Computed values

Task: estimate the hybrid DFT (HSE06) result for an O monovacancy (V_O) in ordered Hf0.5Zr0.5O2 (space group Pc, monoclinic) (O position, neighbour shell 2 Hf + 2 Zr averaging 2.19 Å, spin moment 1 μB at q = -1, 0 μB at q = -2).
Answer: ε(2-/1-) − E_v 5.29 eV and E_c − ε(2-/1-) 0.33 eV

Task: estimate the optB88-vdW//rev-vdW-DF2 result for the dissociation step cyclo[CH(SiH3)CHCHCHCH]_ads → Cp_ads + SiH3_ads on a δ-Ni2Si(100) slab terminated by Ni (bulk cell axes b < a < c) (remark: the same calculation in rev-vdW-DF2 missed its lab check; it probably has a faster way to split).
Answer: reaction barrier measured from the adsorbed reactant 1.18 eV and apparent activation barrier, referenced to the gas-phase reactant -1.68 eV

Task: estimate the ωB97X-D3(BJ) result for gaseous LaCl3(NH3)⁻ (doublet, anion of: amminetrichlorolanthanum).
Answer: shortest La–Cl bond length (central atom to ligand) 2.691 Å, longest center-to-ligand La–Cl distance 2.703 Å, internuclear separation R(La–N) 2.719 Å, smallest Cl–La–Cl valence angle 108 °, widest Cl–La–Cl angle 118 ° and smallest Cl–La–N bond angle 75 °

Task: estimate the scalar-relativistic MP2 result for an isolated pair of neutral Cr atoms (lowest electronic state found, relative to the separate atoms) (remark: not checked against measurements; far from CCSD(T), as second order isn't enough).
Answer: interatomic potential energy U(r) at r = 1 Å 41.01 eV, interatomic potential energy U(r) at r = 1.1 Å 16.38 eV, interatomic potential energy U(r) at r = 1.5 Å 3.110 eV, interatomic potential energy U(r) at r = 1.6 Å 2.435 eV and interatomic potential energy U(r) at r = 1.8 Å 1.187 eV

Q: What does ωB97X-D3(BJ) give for gaseous Ag(PF3) (name: (trifluorophosphine)silver)?
A: The Hirshfeld charge of the silver atom is 0.01 e, the Hirshfeld partial charge on PF₃ is -0.01 e, the Ag Hirshfeld spin population is 0.84 and the Hirshfeld spin population on the trifluorophosphine ligand is 0.16.

Q: What does HSE06 ΔSCF on r2SCAN+rVV10 geometries give for an O atom (bonded to H and C; donating an H bond to O) of intact adsorbed acetic acid on aminated monoclinic HfO2(001), with 3.8 bridging NH2 and 3.8 bridging OH per nm² (coverage 0.95 per nm²) (remark: its lab check passed, but had no case like this; the surface is metastable, as it has a lower form; at best metastable, as a reacted form is lower; a bond of the surface opens)?
A: The O 1s BE (vs. E_vac of the adsorbate-free surface, one-point calibration to experiment) is 537.33 eV and the O 1s core-level shift with respect to the substrate line is 2.63 eV.

Task: estimate the r2SCAN+rVV10 result for the reaction Si-N + HBr → Si-Br + H-N of one molecule with one Si-N bond in amorphous Si2N2O (at one 1.72 Å bond picked for a low transition state, with the attacked Si bonded to 1 O and 3 N, and the leaving N to 3 Si at angles of 87° and 122° to the bond) (remark: this method missed its lab check on reaction energies; a learned potential made the glass; the attacked bond doesn't fully break).
Answer: reaction Gibbs energy at 25 °C and 1 bar partial pressure of each gas 0.99 eV, reaction Gibbs energy at 400 °C and 1 bar partial pressure of each gas 1.59 eV and reaction Gibbs energy at 900 °C and 1 bar partial pressure of each gas 2.37 eV

Q: What does LC-ωPBE-D3(BJ)/SMD//B3LYP-D4 with no outer waters give for the aqueous conversion of [In(C3H7NO2)(OH)(H2O)4]²⁺ (octahedral, singlet, ligand bound by 1 carboxyl O, protonated at amine N) to [In(C3H6NO2)(H2O)4]²⁺ (octahedral, singlet, ligand bound by 1 amine N and 1 carboxyl O) (balanced by liquid water; ligand, in any protonation state: β-alaninate) (remark: not checked against measurements)?
A: The Gibbs energy change under standard-state conditions at 25 °C is -8.5 kJ/mol.

Q: What does PBEsol on HSE06 geometries give for a vacancy of Si next to interstitial H in 4H-SiC (space group P63mc) (4H polytype, charge -1, spin 1, on the hexagonal site of Si, about C3v symmetry, nucleus: Si with 4 C at 1.83 to 1.90 Å, 1.83 Å from the atom with the most spin, mean of 3 alike)?
A: The Voronoi atomic spin population ρ is 0.007 electrons.

Task: estimate the r2SCAN on r2SCAN+rVV10 geometries result for a Xe atom (in FXe; bonded to F, and to C of the surface) of reacted XeF2 (split into CH3FXe (with CH3 from the slab, with no bond to the surface) and F (on Si)) on SiO2(101) (α-cristobalite, 4.9 Si–CH3 nm⁻²) (at a coverage of 0.61/nm²) (remark: other products may be lower).
Answer: net Bader charge of the xenon atom in the ground state 0.70 e, atoms-in-molecules (AIM) charge on Xe with the core vacancy present and its charge counted 1.20 e and gain in QTAIM electron population of the adsorbate due to the core hole (exaggerates the charge transfer) 0.37

Q: What does ωB97M-V/C-PCM//B3LYP-D4 give for the cleavage of the Si–Si bond in the Si cluster model Si(OH)F2-SiH3 by aqueous HF2⁻ (plus 3 explicit H2O, etchant conc. 1 M, proceeding associatively) (remark: this method missed its lab check; the change with temperature is unreliable)?
A: The log10 of the Eyring rate constant per bond (s⁻¹) at 80 °C and 1 M etchant is 3.4.

Q: What does PBEsol on r2SCAN geometries give for an extra Zn atom in amorphous CaMgSi2O6 (mean over cells' lowest sites) (remark: not checked against measurements; a learned potential made the glass)?
A: The ε(0/2+) − E_v is 2.84 eV.